Simulation summary

formula; space group; system; observed; functional; result
cubic perovskite BaTiO3; -; ε_biax = +1.5% in the (110) plane; unstrained BaTiO3 (Pm-3m): band gap 3.41 eV (thermal gap from high-temperature equilibrium conductivity (above 600 C), conductivity minimum vs PO2); GW (G₀W₀@PBE); calculated band gap 2.9 eV
AuAl; R-3m; -; -; r2SCAN; V/N 17 Å³/atom
MoO3; -; sheet, -0.75% biaxial strain in its plane; -; PBEsol; electron affinity (EA) 6.9 eV
Al2NP; R3m; -; -; PBE+D3; "VRH shear modulus G 54.60 GPa; VRH-averaged elastic modulus E 141.1 GPa; elastic stiffness coefficient c11 180.8 GPa; elastic stiffness coefficient c12 76.46 GPa; elastic stiffness coefficient c13 57.85 GPa; elastic stiffness coefficient c33 282.3 GPa"
BiSb3S3Te3; -; sheet, +3% biaxial strain in its plane; -; HSE06; calculated band gap 1.0 eV
Pb2Si4C3Ge3; P3m1; at 1.5 GPa; -; rev-vdW-DF2; "length of lattice vector a 3.395 Å; cell length c 21.21 Å; ρ 6.123 g/cm³; average nearest-neighbor distance 2.144 Å; shortest Ge nearest-neighbour distance 2.290 Å; distance from germanium to the furthest atom in its first coordination sphere 2.782 Å"
CoNi3Al4; Im-3m; -1% biaxial strain in the (001) plane; -; PBEsol; net magnetization 0.1 μ_B/atom
Zr2FeB2; P4/mbm; shear strain of +2.4% between the [001] and [100] directions; -; WC; "D(E) averaged from about 0.2 eV below to about 0.2 eV above EF 0.380 states/eV per atom; spin polarization around the Fermi energy -0.74 %; highest spin magnetic moment among all atomic sites 0.424 Bohr magnetons"
SrTi2HfO6; P4/mmm; -; -; SevenNet-0 (machine-learned potential); V/N 12 Å³/atom
MgSn2ZnO4; Pm; -; -; vdW-DF; hole eff. mass (directional harmonic avg.) 0.716 mₑ
Mo3AlC2 MAX phase; -; -; -; BLYP; D(E) averaged from about 0.4 eV below to about 0.4 eV above EF 0.724 states/eV per atom
Mg2ScGa3O8; Cm; ε_biax = -1.5% in the (001) plane; -; LDA; CBM effective mass 0.30 mₑ
GeInGaSe4; I-4m2; using the GeBiGaSe4 cell parameters; -; PBEsol; Fermi-level density of states 0.449 states/eV per atom
RuCoNiSi6; P3m1; under uniaxial strain of +1% in the [1-100] direction; -; PBEsol; "D(E) averaged from about 0.2 eV below to about 0.2 eV above EF 0.344 states/eV per atom; energy difference ΔE with respect to the unstrained lattice 0.592 meV atom⁻¹; axial stress under uniaxial loading (tensile positive) 1.425 GPa"
Na4CuPdF8; P-1; +1.2% biaxial strain in the (001) plane; -; r2SCAN; "highest spin magnetic moment among all atomic sites 0.761 Bohr magnetons; energy difference ΔE with respect to the unstrained lattice 0.859 meV atom⁻¹; average in-plane stress (tensile positive) 0.897 GPa"
Ge3Si3N8; C2; ε_biax = -1% in the (010) plane; -; PBEsol; V/N 10 Å³/atom
hcp Au; -; ε_biax = +1% in the (11-20) plane; -; SevenNet-l3i5 (machine-learned potential); "energy difference ΔE with respect to the unstrained lattice 1.098 meV atom⁻¹; average in-plane stress (tensile positive) 1.018 GPa"
MgCdZnO3; P3m1; -; -; r2SCAN; "VRH shear modulus G 33.20 GPa; VRH-averaged elastic modulus E 91.27 GPa; elastic stiffness coefficient c11 173.5 GPa; elastic stiffness coefficient c12 89.99 GPa; elastic stiffness coefficient c13 85.36 GPa"
TiNbAlC; P-3m1; +0.75% biaxial strain in the (0001) plane; -; PBE; "D(E) averaged from about 0.2 eV below to about 0.2 eV above EF 0.321 states/eV per atom; energy difference ΔE with respect to the unstrained lattice 1.650 meV atom⁻¹; average in-plane stress (tensile positive) 2.530 GPa"
NbWSi4; C2/m; under uniaxial strain of -0.75% in the [010] direction; -; PBE; "D(E) averaged from about 0.2 eV below to about 0.2 eV above EF 0.268 states/eV per atom; energy difference ΔE with respect to the unstrained lattice 0.646 meV atom⁻¹; axial stress under uniaxial loading (tensile positive) -1.783 GPa"
Ag4ClI3; P3m1; under uniaxial strain of -1% in the [11-20] direction; -; PBE+D3(BJ); "length of lattice vector a 4.412 Å; cell length c 14.01 Å; ρ 6.010 g/cm³; average nearest-neighbor distance 2.778 Å; shortest Cl nearest-neighbour distance 2.630 Å; distance from chlorine to the furthest atom in its first coordination sphere 2.701 Å"
SnGeSi2O8; Cmm2; -3% biaxial strain in (001), no Poisson relaxation; -; optB86b-vdW; hole eff. mass (directional harmonic avg.) 1.306 mₑ
γ-Si3N4; -; 6 GPa; "Si3N4 (cubic spinel, Fd-3m) at ambient pressure: density 4 g/cm³ (X-ray density, X-ray diffraction); Si3N4 (γ, spinel, Fd-3m) at ambient pressure: a = 7.738 Å"; PBEsol; "length of lattice vector a 7.698 Å; ρ 4.085 g/cm³; average nearest-neighbor distance 1.795 Å; shortest N nearest-neighbour distance 1.765 Å; distance from nitrogen to the furthest atom in its first coordination sphere 1.870 Å; change in cell volume -1.852 %"
CuFeRh2F12; P-1; -; -; PET-OMat-S (machine-learned potential); "VRH shear modulus G 28.28 GPa; VRH-averaged elastic modulus E 67.31 GPa"